NaAg3S2 [Fd-3m] by DFT-LDA (remark: doubtful) → mean electronic relative permittivity 8.815, long-wavelength refractive index (mean over directions) 2.969
B1 AlN by GGA-PBEsol → mean electronic relative permittivity 5.192; vs observed: AlN (P63mc): electronic permittivity 4.6
NaNO3 [R32] by DFT-LDA → mean electronic relative permittivity 2.389, long-wavelength refractive index (mean over directions) 1.546, birefringence (extraordinary less ordinary index) -0.233; vs observed: NaNO3 (nitratine, R-3c): refractive index 1.5 (at 589 nm, mean refractive index); NaNO3 (nitratite, R-3c): size of the birefringence 0.251 (at 589 nm, uniaxial negative)
Mg2HfZrO6 [P4/mmm] by GGA-PBEsol (remark: doubtful) → mean electronic relative permittivity 5.147, long-wavelength refractive index (mean over directions) 2.269
BaSe [Fm-3m], using the SrSe cell parameters by r²SCAN → mean electronic relative permittivity 5.297, long-wavelength refractive index (mean over directions) 2.301, birefringence (extraordinary less ordinary index) 0.000; vs observed: unstrained BaSe (cubic, Fm-3m): refractive index 2.268 (at 589 nm, 298 K); unstrained BaSe (rock-salt, Fm-3m): electronic permittivity 4.97
ordered Sn0.2Si0.8C [Imm2], (001)-plane biaxial strain: +1%, cell clamped out of plane by GGA-PBEsol (remark: doubtful) → mean electronic relative permittivity 7.809, long-wavelength refractive index (mean over directions) 2.794
Y2ScInN4 [P2/m] by GGA-PBEsol (remark: doubtful) → mean electronic relative permittivity 10.11, long-wavelength refractive index (mean over directions) 3.179
Na6S5O [P31m] by GGA-PBEsol (remark: doubtful) → mean electronic relative permittivity 3.744, long-wavelength refractive index (mean over directions) 1.935